Compound  Space group  System  Functional  Remark  Result  experiment
tetragonal CdHgS2  P-4m2  at 4 GPa  M06-HF  -  calculated Eg^dir 5.899 eV  -
trigonal Sb4Se4BrCl3  P3m1  -  r²SCAN0  -  calculated Eg^dir 2.232 eV  -
Ba2CdH6  Fm-3m  -  LDA  -  calculated Eg^dir 1.354 eV  -
CuAu-ordered GaAlN2  P-4m2  +2.25% shear strain between [100] and [001]  DD-r²SCANH  -  calculated Eg^dir 4.739 eV  -
trigonal TiSi3C4  P3m1  +1.6% uniaxial strain along [1-100]  GAM  -  calculated Eg^dir 1.487 eV  -
triclinic Ca4Al3GaAs4O4  P1  -  r2SCAN  -  calculated Eg^dir 2.557 eV  -
monoclinic CaClI  C2/m  -  HSE06+D3  -  calculated Eg^dir 5.373 eV  -
orthorhombic strontium pyroniobate  Cmc21  -  HSE06  -  calculated Eg^dir 4.291 eV  band gap 4.0 eV (layered perovskite)
monoclinic HgSb2Se2Cl2  C2/m  -  evGW@r²SCAN  -  calculated Eg^dir 1.978 eV  -
trigonal SrBi2S6  P-31m  -  HISS  -  calculated Eg^dir 0.984 eV  -
cubic LaInF6  Fm-3m  -  DD-r²SCANH  -  calculated Eg^dir 12.18 eV  -
rhombohedral La2ScInO6  R-3  -  HSE06  -  calculated Eg^dir 6.137 eV  -
triclinic CuAgAl2C2O2Cl8  P1  -  DD-RSH-CAM  -  calculated Eg^dir 8.379 eV  -
Li2AlGaI8  C2  -0.75% uniaxial strain along [001]  LAK  -  calculated Eg^dir 3.329 eV  -
Cu2AlInSe4  I-4  -  HSE12s  -  calculated Eg^dir 1.689 eV  -
Ba2Sr2P2O  I4/mmm  -  HSE06  -  calculated Eg^dir 1.254 eV; harmonic mean of the directional hole effective masses 0.349 mₑ; modulus of rigidity (Hill average) 31.91 GPa; VRH-averaged elastic modulus E 78.92 GPa; elastic stiffness c11 106.8 GPa; elastic stiffness c12 24.01 GPa  -
rhombohedral Na2LaO6I  R-3  +1% biaxial strain in the (11-20) plane  r2SCAN  -  calculated Eg^dir 3.529 eV  -
Mg5S3SeTe  Imm2  +4.5% shear strain between [100] and [010]  HSE06  -  calculated Eg^dir 2.803 eV; total energy per atom referenced to zero strain 1.946 meV per atom; σ_shear 0.548 GPa  -
trigonal AlB2P2Sb  P3m1  on the lattice of GaB2P2Sb  PBEsol+D3(BJ)  -  calculated Eg^dir 0.637 eV  -
orthorhombic Ga3PAs2  Cmc21  -  LDA  -  calculated Eg^dir 0.693 eV  -
trigonal CsTiO6I  P312  -1% biaxial strain in the (0001) plane  LDA  -  calculated Eg^dir 1.993 eV  -
zinc blende gallium antimonide  -  +2.4% biaxial strain in the (111) plane  SCAN0  doubtful  calculated Eg^dir 0.937 eV  unstrained GaSb (F-43m): band gap 0.67 eV (direct)
Mg2CdZnTe4  Pmm2  +2.25% shear strain between [010] and [100]  r2SCAN  -  calculated Eg^dir 2.002 eV  -
monoclinic Rb2CaThO4  P2/m  -  DD-r²SCANH+SOC  -  calculated Eg^dir 5.991 eV  -